| crystal | symmetry | case | theory | remark | result |
|---|---|---|---|---|---|
| near-interface Ga-O bond in amorphous SiO₂/β-Ga₂O₃(2̄01) | - | 0.0 Å into the β-Ga2O3 from interface 1, total charge 0, reaction: Ga-O + H2O → Ga-OH + H-O | r2SCAN + harmonic transition-state theory | one path at one site in one model; the bonds that change differ from those named; only H's modes are counted, with one too many at the saddle; no tunnelling; not checked against measurements | forward H/D kinetic isotope effect at 125 °C 1.2; forward H/D kinetic isotope effect at 400 °C 1.1; kinetic isotope effect on the reverse rate constant, kH/kD, at 125 °C 1.0; kinetic isotope effect on the reverse rate constant, kH/kD, at 400 °C 1.0 |
| bare rutile SnO₂(110) | - | ordered monolayer of the phosphonic acid C11H25O3P (R-PO(OH)2 → RPO3H* + H*, R = undecyl, H* on a surface anion), Γ = 3.11 molecules nm⁻², 2/cell | rev-vdW-DF2 | this kind of calculation missed its lab check; sensitive to the slab's thickness; a proton has passed between the heads, so the equation gives their average form | molecular layer thickness, taken as the vertical distance from the uncoated surface's top atom to the layer's top atom, H not counted 10.0 Å |
| ordered Ga₀.₁₂₅Al₀.₈₇₅N | Cm | K on the Ga site (K_Ga), alloy with ordered site occupancies | DD-RSH-CAM | - | trap level Et − Ev (-/2-) 2.86 eV; trap depth Ec − Et (-/2-) 3.13 eV |
| diamond cubic Si | - | C interstitial (Cᵢ), total magnetic moment 1 μB for q = +1 and 0 μB for q = 0 | DD-r2SCAN | such values missed their lab check | Eem^vert (e⁻ capture, initial q = +1) 0.72 eV; vertical optical ionization energy, electron to the conduction band, initial charge state 0 0.92 eV; vertical emission energy for recombination of a valence band hole with the defect in charge state 0 0.23 eV; vertical hole photoionization energy of the defect in charge state +1 0.43 eV |
| Cl-substituted anatase TiO₂ (I41/amd) ([Cl] = 1.8×10²¹ cm⁻³, 3.12% of O sites) | - | periodic array of neutral dopants, at the undoped r2SCAN lattice, site symmetry m | r2SCAN | the same calculation in HSE06 missed its lab check | Δm*_opt/m*_opt due to SOC (rigid-band undoped host, same electron count) 0.0 % |
| Ga-Zn-O in the amorphous phase (Ga:Zn at. ratio 1:1) | - | O atom (bonded to 1 Ga and 3 Zn at 1.85 to 2.16 Å), pristine, quenched model 8 | r2SCAN | such values missed their lab check; a learned potential made the glass | ¹⁷O quadrupole coupling constant (C_Q) 2.75 MHz; EFG asymmetry parameter η 0.38 |
| zincblende Si₀.₅Ge₀.₅ | F4̄3m | Co on the Si site (Co_Si), an ordered alloy, charge 0, spin 1/2, about C3v symmetry, nucleus: Si with 4 Ge at 2.39 to 2.41 Å, 3.97 Å from the atom with the most spin, mean of 3 alike | r2SCAN on HSE06 geometries | may be spin-contaminated; the isotropic part lacks core polarization | Si-29 contact hyperfine constant -21.2 MHz; ²⁹Si anisotropic hyperfine parameter b (with A∥ = a + 2b) -3.16 MHz |
| elementary step TiI₄(ads) + SiI₃(ads) → TiI₃(ads) + SiI₄(ads) on Si-terminated TiSi(210) (b < c < a axis setting) | - | - | rev-vdW-DF2 | further bonds break past the saddle | iodine-silicon distance in the activated complex (bond being formed) 3.63 Å; transition-state imaginary-mode wavenumber with immobile slab atoms, sign dropped 25 cm⁻¹; net atomic Bader charges summed over the adsorbate in the transition state -1.57 e; zero-point energy correction to the forward activation energy -0.01 eV |
| rutile TiO2 with 1 Sr for Ti and 2 Ta for Ti in 16 formula units | - | lowest arrangement found, stress-free, space group P1, the ideal rutile cell's axes a ≤ b | LDA | not checked against measurements; the rutile cell can't hold a distortion that may lower it | cell length a 4.608 Å; lattice parameter b 4.610 Å; unit-cell dimension c 2.991 Å; volume per f.u. 31.76 Å3; largest deviation of α, β or γ from 90° 0.4 degrees |
| (111) facet of BaF₂ | - | reaction Ba(HCOO)* + F* → Ba vacancy + BaF(HCOO)(g) at a top Ba atom (originally bonded to 7 F), 1.48 nm² surface cell | HSE06-D3(BJ)//r2SCAN+rVV10 | not checked against measurements | desorption energy of the etching product 5.42 eV |
| CHC/Ni₂Al₃(101̄1) adlayer system with Al termination | - | surface cell area 1.21 nm² | RPBE//rev-vdW-DF2 | not checked against measurements | average formation energy per adsorbed species at 0.8 per square nanometre, relative to CH₄ and H₂ in the gas phase 3.24 eV; average formation energy per adsorbed species at 1.7 per square nanometre, relative to CH₄ and H₂ in the gas phase 3.27 eV; average formation energy per adsorbed species at 3.3 per square nanometre, relative to CH₄ and H₂ in the gas phase 3.46 eV; average formation energy per adsorbed species at 4.1 per square nanometre, relative to CH₄ and H₂ in the gas phase 3.50 eV; average formation energy per adsorbed species at 5.8 per square nanometre, relative to CH₄ and H₂ in the gas phase 3.79 eV; average formation energy per adsorbed species at 6.6 per square nanometre, relative to CH₄ and H₂ in the gas phase 3.88 eV |
| hydroxylated wurtzite ZnO(10-10), with 3.0 terminal OH, 3.0 bridging OH and 3.0 H2O per nm² | - | reaction O-H* + SiH2(NEt2)2 → O-SiH2(NEt2)* + HNEt2 (first ligand exchange), 1.34 nm² cell | r2SCAN+rVV10 | crowded by its periodic images | change in activation energy on including ZPE, with the adsorbed state as the initial state -0.02 eV; ZPE correction to the transition state energy, referenced to the separated reactants 0.00 eV |
| the reaction Al(CH3CH(CH2)CH3)3Cl* → Al(CH3CH(CH2)CH3)3* + Cl* on Al/Cu-terminated η2-CuAl(001) (axes b < c < a) | - | - | rev-vdW-DF2 | - | transition-state Al–Cl bond length for the bond being broken 3.20 Å; transition-state imaginary-mode wavenumber with immobile slab atoms, sign dropped 20 cm⁻¹; net atomic Bader charges summed over the adsorbate in the transition state -0.98 e; zero-point energy correction to the forward activation energy 0.00 eV |
| wurtzite GaN | P6₃mc | Fe–F complex (Fe_Ga–Fᵢ), charge -1, spin 5/2, about Cs symmetry, nucleus: Ga with 4 N at 1.90 to 1.96 Å, 3.2 Å from the atom with the most spin, mean of 2 alike | HSE06 | the isotropic part lacks core polarization | A_iso(⁶⁹Ga) 4.21 MHz; ⁶⁹Ga anisotropic hyperfine parameter b (A∥ = a + 2b) 0.76 MHz |
| WS₂ | - | primary knock-on tungsten atom, 2H polytype, 6-fold S-coordinated, 150-atom supercell at 0 K, r2SCAN+rVV10 lattice constants, recoil along [1 -0.71 -0.29 -0.73], 24° from the nearest bond direction, impact parameter 1.0 Å to the S atom 2.2 Å ahead | r2SCAN molecular dynamics | not checked against measurements | stored energy of the relaxed damage for a recoil energy of 18.8 eV 9.56 eV; stored energy of the relaxed damage for a recoil energy of 20.6 eV 9.53 eV |
| amorphous phase of In-Ga-Zn-O with 5:1:6 cation stoichiometry | - | O atom (of a hydroxyl; neighbours In at 2.12 Å (which has 5 O), In at 2.14 Å (5 O), In at 2.63 Å (6 O); H at 0.991 Å; 0.99 Å from the defect) at interstitial H (charge +1; as a hydroxyl; nearest metals Ga at 2.6 Å, In at 2.7 Å, In at 2.8 Å, In at 2.9 Å and Zn at 3.3 Å), broadened by 1 eV, energy scale aligned to the experimental peak of ZnO | LAK with a full core hole on r2SCAN geometries | not checked against measurements; a learned potential made the glass | cross section at the 1st of 3 maxima in the O K-edge NEXAFS spectrum 0.80 Mb; σ_abs at O K-edge peak 2 of 3 1.44 Mb; O K-edge absorption cross section at the 3rd of 3 peaks 0.36 Mb |
| clean AlAs(001)-c(4×4)β | - | reaction Si2H6(g) → SiH3* + SiH3* (dissociative adsorption) at the two atoms of one dimer (bare As and bare As), middle dimer of its block, 1.28 nm² cell | transition-state theory on r2SCAN+rVV10 | this method missed its lab check on barriers | base-10 logarithm of the forward reaction rate (s⁻¹ per vacant site) for the gaseous reactant at 1 Torr and 400 °C -8.8; base-10 logarithm of the forward reaction rate (s⁻¹ per vacant site) for the gaseous reactant at 1 Torr and 550 °C -6.7; base-10 logarithm of the forward reaction rate (s⁻¹ per vacant site) for the gaseous reactant at 1 Torr and 700 °C -5.2; decadic logarithm of the unimolecular rate constant (s⁻¹) for reaction of the adsorbed complex at 400 °C -1.1; decadic logarithm of the unimolecular rate constant (s⁻¹) for reaction of the adsorbed complex at 550 °C 1.3; decadic logarithm of the unimolecular rate constant (s⁻¹) for reaction of the adsorbed complex at 700 °C 3.0 |
| the gas-phase protolysis Pt(MeCp)(CH3)2F + HF → Pt(MeCp)(CH3)F2 + CH4 | - | - | r2SCAN-D4//ωB97X-D3(BJ) | the same calculation in ωB97M-V missed its lab check on activation energies; part of the path wasn't followed, so the barrier may be higher | enthalpy of the singlet transition state relative to the separated reactants at 298 K 120.2 kJ mol⁻¹ |
| TiSi2 | Fddd | K migration by the vacancy mechanism, on Si's site, paired with a vacancy of Si, axes a < b < c | optB86b-vdW on r2SCAN geometries | not checked against measurements | solute–vacancy binding enthalpy at 0 K (positive when the pair is bound) 1.62 eV |
| TiO₂ in the rutile structure with Ti partially replaced by Y and P (1 and 1, respectively, in 16 formula units) | - | most stable configuration found, fully relaxed cell, P1 symmetry, parent rutile axes a ≤ b, monodomain response at 0 K and fixed strain | r2SCAN+rVV10 with PBEsol's Born charges and ε∞ | this method missed its lab check; the rutile cell can't hold a distortion that may lower it; the cell is polar, so this may be a frozen ferroelectric's response; undoped rutile TiO2 comes out much too soft | average static permittivity ⟨εs⟩ 154; static εr (E ∥ a) 124; total (electronic + ionic) dielectric constant along b 130; static permittivity parallel to the c axis 209 |
| isolated Au adatom on a freestanding 2H-phase WSe₂ monolayer biaxially stretched by 2% | - | - | dielectric-dependent range-separated hybrid r2SCAN | - | equilibrium charge state at midgap 0.00 e; upper limit of the stable charge-state range 1 e; minimum stable charge state -1 e |
| tetragonal (P42/nmc) Hf0.5Zr0.5O2 with Ba on 6.25% of the cation sites and W on 6.25% of the cation sites | - | stress-free, one quasi-random Hf14Zr14Ba2W2O64 cell | r2SCAN | the same calculation in r2SCAN+rVV10 missed its lab check; the tetragonal cell is distorted, and is tetragonal only on average | relative energy with respect to the ferroelectric Pca2_1 phase -15.7 meV per formula unit |
| In-Zn-O in the amorphous phase (In:Zn at. ratio 1:2) | - | O atom (neighbours Zn at 1.95 Å (which has 4 O), Zn at 1.98 Å (4 O), In at 2.04 Å (5 O), Zn at 2.06 Å (4 O); 3.08 Å from the defect) at an O vacancy with one H 3.9 Å away (charge -1; as H on metal; the missing O was bonded to 1 In and 3 Zn; the metals nearest to the vacant site are In at 1.7 Å, Zn at 1.8 Å, In at 2.4 Å, In at 2.5 Å and Zn at 3.2 Å) | r2SCAN | such values missed their lab check; a learned potential made the glass; it may ionize in a larger cell; metals trap two of the electrons, and in HSE06 such forms are almost never as stable as charge +1; includes a lasting rearrangement of the glass; the sign means little, as η is near 1 | ¹⁷O quadrupole coupling constant (C_Q) 3.40 MHz; EFG asymmetry parameter η 0.95 |
| tetragonal SrTiO3 | I4/mcm | Cr on Ti's site, charge +1, spin 1/2, about C1 symmetry, nucleus: O with 1 Ti at 1.83 Å, 1 Cr at 2.11 Å and 3 Sr at 2.67 to 2.78 Å, 2.11 Å from the atom with the most spin | DD-PBE0 on HSE06 geometries | some of the distortion may be the host's own | ¹⁷O isotropic hyperfine coupling constant -1.36 MHz; ¹⁷O anisotropic HFCC A_aniso (A∥ = A_iso + 2A_aniso) -1.74 MHz; e²qQ/h for ¹⁷O -1.82 MHz; spin-up minus spin-down electron count in the atom's Voronoi cell 0.009 electrons |
| chd adsorbed on Ir(111) precovered with 2.5 Me-amd per nm² | - | 1.61 nm² cell, Me-amd: N,N'-dimethylacetamidinate, chd: 1,3-cyclohexadiene | optB88-vdW//rev-vdW-DF2 | the same calculation in rev-vdW-DF2 missed its lab check on clean surfaces | Ead (negative = bound) -1.57 eV |
| monoclinic HfO2 | P21/c | Sr on Hf's site next to W on Hf's site, charge -1, spin 1/2, about C1 symmetry, nucleus: O with 1 W at 1.91 Å, 1 Hf at 2.07 Å and 1 Sr at 2.46 Å, 1.91 Å from the atom with the most spin | DD-PBE0 on HSE06 geometries | the sign means little, as η is near 1 | e²qQ/h for ¹⁷O -3.23 MHz |
| platinum film growth reaction Pt(CH₃)₂(CO)₂(g) + 2 N₂O(g) → Pt(s) + 4 CO(g) + 3 H₂(g) + 2 N₂(g) | - | - | ωB97M(2) with measured sublimation enthalpies | the same calculation in ωB97M-V missed its lab check | ΔrH(298 K) -3.65 eV |
| amorphous Ga-Zn oxide (Ga:Zn = 2:1) | - | Zn atom (bonded to 4 O; 3.58 Å from the defect) at an O vacancy (charge +2; the missing O was bonded to 3 Ga; nearest metals Ga at 2.5 Å, Ga at 3.3 Å, Zn at 3.3 Å, Zn at 3.4 Å and Ga at 3.5 Å) | LAK on r2SCAN geometries | such values missed their lab check; a learned potential made the glass; includes a lasting rearrangement of the glass | C_Q(⁶⁷Zn) -22.0 MHz |
| the reaction Si2Cl6* → 2 SiCl3* on Si-terminated tetragonal MoSi2(112) precovered with 3.0 (Cp) per nm² | - | 1.65 nm² cell | r2SCAN+rVV10//rev-vdW-DF2 | the same calculation in rev-vdW-DF2 missed its lab check on clean surfaces' barriers; the surface itself rearranges; the layer rearranges into a higher form than its reference, and a lower one may exist; the search may have missed a lower arrangement of the layer; the clean surface's value is doubtful; DFT didn't follow the whole path; the clean surface's cell may differ in width; further bonds break past the saddle | difference in gas-referenced transition-state energy between the covered and clean surfaces (covered − clean) 1.66 eV |
| Al(CH₃)₃Cl* dissociating to Al(CH₃)₃* + Cl* on Al/Cu-terminated θ-CuAl₂(101) | - | - | harmonic transition-state theory on optB88-vdW//rev-vdW-DF2 | the same calculation in rev-vdW-DF2 missed its lab check on barriers; only an estimate, as no saddle converged | decadic logarithm of the forward rate coefficient in s⁻¹ at 200 °C 11.9; decadic logarithm of the forward rate coefficient in s⁻¹ at 300 °C 12.1; decadic logarithm of the forward rate coefficient in s⁻¹ at 400 °C 12.3; log10 of the reverse reaction rate per site in s⁻¹ at unit coverages and 300 °C 10.6 |
| bare (110) facet of InP | - | etch step *In + *PH2 + HBr(g) → *In-Br + PH3(g) (HBr turning PH2 into PH3; once the site has reacted with 2 HBr), 1.47 nm² surface cell | r2SCAN+rVV10 | the reference surface relaxed to a lower form | d_In-Br (new bond, product) 2.49 Å |
| reaction Ti(NH3)CpCl* → Ti(NH3)(Cp)* + Cl* on N/Ti-terminated TiN(100) | - | - | rev-vdW-DF2 | this method missed its lab check; the top lies below the separated reactants or products | reaction barrier measured from the adsorbed reactant 0.73 eV |